DFT results

Q: What does Stillinger-Weber (force field) give for Hg<sub>6</sub>S<sub>2</sub>SeTe<sub>3</sub> (P3m1)?
A: The cell volume per atom is 29.6 A^3/atom.

Task: estimate the DFT (PBEsol) result for Cd<sub>6</sub>S<sub>5</sub>Se (C222).
Answer: hole effective mass (harmonic mean over directions) 0.247 m_0, Voigt–Reuss–Hill shear modulus 17.20 GPa, Young's modulus (Voigt–Reuss–Hill average) 47.09 GPa, ν (Hill average) 0.368 and polycrystalline P-wave velocity 4.061 km s⁻¹

Q: What does DFT (PBEsol) give for Y<sub>2</sub>Ag<sub>2</sub>SeS<sub>3</sub> (Cm)?
A: The average ε<sub>∞</sub> is 7.615 and the mean long-wavelength refractive index is 2.760.

Task: estimate the HSEsol result for intermetallic Ti<sub>4</sub>WCo<sub>3</sub> (P4/mmm).
Answer: cell volume per atom 13.2 A^3/atom

Task: estimate the DFT (r2SCAN) result for the chromium vanadium cobalt silicide CrVCoSi (F-43m).
Answer: bulk modulus 253 GPa

Q: What does PBEsol+DMFT give for Co2NiGa (F-43m)?
A: The calculated E<sub>gap</sub> is 0.00 eV.

Task: estimate the BEEF-vdW result for intermetallic Mg<sub>2</sub>Pd (I4/mcm).
Answer: lowest zone-centre optic mode frequency (negative when imaginary) 93.06 1/cm

Q: What does DFT (r2SCAN) give for Hf4Al2SiGe3 (Cm)?
A: The cell volume per atom is 17.4 A^3/atom.

Task: estimate the DFT (r2SCAN) result for intermetallic NiIr<sub>2</sub> (P-3m1).
Answer: Drude plasma energy ħω_p along the c axis 7.593 eV, ρ<sub>0λ</sub> averaged over transport directions 4.752 10⁻¹⁶ Ω m², ρλ perpendicular to the c-axis 4.699 10⁻¹⁶ Ω m² and product of resistivity and electron mean free path along the c direction 4.862 10⁻¹⁶ Ω m²

Q: What does DFT (PBEsol) give for Mg3Ta2O8 (R-3m) (remark: without LO-TO splitting)?
A: The highest phonon wavenumber at q = 0 (without LO–TO splitting) is 869 1/cm.

Q: What does DFT (r2SCAN) give for Ag<sub>2</sub>Ga<sub>2</sub>Se<sub>3</sub>Te (C2) (remark: without LO-TO splitting)?
A: The highest phonon wavenumber at q = 0 (without LO–TO splitting) is 234 1/cm.

Q: What does hybrid DFT (HSE06) give for intermetallic Hf<sub>2</sub>ZrIr<sub>6</sub>Pt<sub>3</sub> (C2/m) (+0.75% (001) biaxial strain)?
A: The calculated E<sub>gap</sub> is 0.00 eV.

Q: What does hybrid DFT (HSE06) give for intermetallic Ta<sub>4</sub>NbV<sub>2</sub> (Cmmm) (remark: doubtful: the k-mesh, or the interpolation on it, may be too coarse)?
A: The DOS within ~0.4 eV of E<sub>F</sub> is 0.629 states/eV per atom.

Task: estimate the hybrid DFT (HSE06) result for LuMoO<sub>4</sub>I (C2/m).
Answer: mean I-site bond distance (CN = 2) 3.092 Å

Q: What does DFT (PBEsol) give for intermetallic MoIr<sub>2</sub>Ga (P4/mmm)?
A: The single-crystal elastic constant C13 is 220.2 GPa, the single-crystal elastic constant C33 is 364.1 GPa, the single-crystal elastic constant C44 is 141.9 GPa, the free-carrier plasma energy averaged over all directions is 6.082 eV, the Drude ħω_p (ab-plane component) is 6.002 eV and the Drude plasma energy ħω_p along the c axis is 6.238 eV.

Task: estimate the WC result for Sr<sub>3</sub>SSe<sub>2</sub> (P-3m1).
Answer: electron band mass 0.39 m_0